When a Pd atom occupying an Al lattice site in Al3Sc in Pm-3m is calculated with DFT (r2SCAN) (remark: not checked against measurements), the relative formation energy of Pd (most stable site = 0) under extreme Al-rich conditions, at which a native defect forms at no energy cost is 0.05 eV, the relative formation energy of Pd (most stable site = 0) under extreme Sc-rich conditions, at which a native defect forms at no energy cost is 0.00 eV and the relative formation energy of Pd (most stable site = 0) at chemical potentials midway between the two limits is 0.00 eV.
We ran DFT (r2SCAN) on a Pd atom occupying an Al lattice site in CuAl2 in I4/mcm (remark: not checked against measurements) and found that its relative formation energy of Pd (most stable site = 0) under extreme Cu-rich conditions, at which a native defect forms at no energy cost is 0.00 eV, its relative formation energy of Pd (most stable site = 0) under extreme Al-rich conditions, at which a native defect forms at no energy cost is 1.30 eV and its relative formation energy of Pd (most stable site = 0) at chemical potentials midway between the two limits is 0.64 eV.
When a Pd atom occupying a Si lattice site in CoSi2 in Fm-3m is calculated with DFT (PBEsol) (remark: not checked against measurements), the relative formation energy of Pd (most stable site = 0) under extreme Co-rich conditions, at which a native defect forms at no energy cost is 1.26 eV, the relative formation energy of Pd (most stable site = 0) under extreme Si-rich conditions, at which a native defect forms at no energy cost is 2.54 eV and the relative formation energy of Pd (most stable site = 0) at chemical potentials midway between the two limits is 1.90 eV.
We ran DFT (PBEsol) on a Pd atom occupying a Ru lattice site in RuAl in Pm-3m (remark: not checked against measurements) and found that its relative formation energy of Pd (most stable site = 0) under extreme Ru-rich conditions, at which a native defect forms at no energy cost is 0.00 eV, its relative formation energy of Pd (most stable site = 0) under extreme Al-rich conditions, at which a native defect forms at no energy cost is 0.00 eV and its relative formation energy of Pd (most stable site = 0) at chemical potentials midway between the two limits is 0.00 eV.
We ran RPBE on a Pd atom occupying a Si lattice site in NiSi in Pnma (remark: not checked against measurements) and found that its relative formation energy of Pd (most stable site = 0) under extreme Ni-rich conditions, at which a native defect forms at no energy cost is 0.00 eV, its relative formation energy of Pd (most stable site = 0) under extreme Si-rich conditions, at which a native defect forms at no energy cost is 3.48 eV and its relative formation energy of Pd (most stable site = 0) at chemical potentials midway between the two limits is 1.61 eV.